We ran LDA on the Mn-Fe-Pt-Ni compound MnFePt₄Ni₄ in P2/m, #10 (remark: not the ground state; doubtful: it includes the strain energy of another functional's geometry) and found that its energy relative to the composition-weighted average of FePt₂Ni₂ and MnPt₂Ni₂ in their R3̄m forms is 4.594 meV/atom.